Calculated properties

Q: What does r²SCAN give for TiNiIrGa (F-43m)?
A: The electron effective mass is 1.20 m_e.

Q: What does r2SCAN+U give for CrZnMg30O32 (P4/mmm)?
A: The electron effective mass is 34.00 m_e.

Q: What does r2SCAN+rVV10 give for CsSbCl4F2 (P42/m)?
A: The electron effective mass is 0.75 m_e.

Q: What does r²SCAN give for CuY2B4O10 (P21/c)?
A: The electron effective mass is 18.00 m_e.

Task: estimate the r2SCAN+U result for Co2Ba3O8 (R-3m).
Answer: electron effective mass 2.70 m_e

Task: estimate the r²SCAN result for LiB2PO6 (C2/c).
Answer: electron effective mass 0.60 m_e

Q: What does r²SCAN give for MnMg2SrSe4 (Cmcm)?
A: The electron effective mass is 1.30 m_e.

Q: What does r²SCAN give for BiCm3O3 (C2/m)?
A: The electron effective mass is 0.30 m_e.

Q: What does r2SCAN+U give for RuCoSr2O6 (C2/m)?
A: The electron effective mass is 2.10 m_e.

Task: estimate the r2SCAN+rVV10 result for Ga2GeTe (I-42d).
Answer: electron effective mass 0.06 m_e

Task: estimate the r2SCAN+U result for MoCa2Li3O6 (C2/m).
Answer: electron effective mass 20.00 m_e

Task: estimate the r2SCAN+rVV10 result for Ba4As2BrCl (P2/m).
Answer: electron effective mass 0.46 m_e

Task: estimate the r²SCAN result for MgAlO5P (P21/c).
Answer: electron effective mass 0.49 m_e

Q: What does r²SCAN give for NdScO3 (Pnma)?
A: The electron effective mass is 1.90 m_e.

Task: estimate the r²SCAN result for MnNaAs (P4/nmm).
Answer: electron effective mass 1.40 m_e

Q: What does r2SCAN+U give for NiAgNa2O4 (P2/m)?
A: The electron effective mass is 1.40 m_e.